* Bi4In2S9 (P-3c1): perturbation theory (r2SCAN) electronic permittivity, as AMSET was given it 10.5
* chalcopyrite zinc silicon arsenide (I-42d, no. 122): r²SCAN mean linear thermal expansion at 300 K in the full quasi-harmonic approximation by r2SCAN 6.7 10⁻⁶/K, share of the positive part of the expansion at 300 K that modes with a negative Grüneisen parameter cancel, by r2SCAN 3 %